With r2SCAN+rVV10, we obtain for the band of the rock of CH3 bonded to N (the 3rd highest in wavenumber of 3 such; one mode per cell) at the reacting site after the step SiMe3* → SiMe2* + Me* (earlier: SiMe3(NMe2) dissociates at its bond to NMe2) on Al(111) with no preadsorbed species (1.1 nm² cell) (remark: not checked against measurements; the product may have lower forms) an infrared intensity I$_⊥$ (per cell, field perpendicular to the surface plane) of 0.0 km/mol.